r²SCAN gives K4ZnP2 (C222_1, orthorhombic) (ε_biax = +1.5% in the (001) plane) a lattice constant a of 5.789 angstrom, a unit-cell edge length b of 9.902 angstrom, a unit-cell parameter c of 15.65 angstrom, a theoretical density of 2.100 g cm⁻³, a nearest-neighbor distance averaged over all atoms of 2.867 angstrom and a shortest Zn–neighbor distance in the first coordination shell of 2.191 angstrom.
PBEsol gives TlGa2AlP4 (Cm) (at 1.5 GPa) a lattice constant a of 13.03 angstrom, a unit-cell edge length b of 3.920 angstrom, a unit-cell parameter c of 6.778 angstrom, a theoretical density of 4.817 g cm⁻³, a nearest-neighbor distance averaged over all atoms of 2.365 angstrom and a mean distance between the thallium site and the 4 closest atoms of 2.535 angstrom.
PBEsol predicts that MgAl2S2Se2 (I41md) (+1.2% biaxial strain in the (001) plane) has a lattice constant a of 7.461 angstrom, a unit-cell parameter c of 10.31 angstrom, a theoretical density of 3.477 g cm⁻³, a nearest-neighbor distance averaged over all atoms of 2.465 angstrom, a shortest Mg–neighbor distance in the first coordination shell of 2.435 angstrom and a first-shell Mg bond distance (max.) of 2.535 angstrom.
rev-vdW-DF2 predicts that h-boron nitride (ε_biax = -2.4% in the (0001) plane) has a lattice constant a of 2.450 angstrom, a unit-cell parameter c of 6.519 angstrom, a theoretical density of 2.433 g cm⁻³, a nearest-neighbor distance averaged over all atoms of 1.414 angstrom, a shortest B–neighbor distance in the first coordination shell of 1.414 angstrom and a first-shell B bond distance (max.) of 1.414 angstrom. Measurements on unstrained BN (hexagonal (h-BN), P63/mmc) find a = 2.504, c = 6.661 Å. Measurements on unstrained BN (hexagonal, P63/mmc) find a density of 2.2 g/cm³.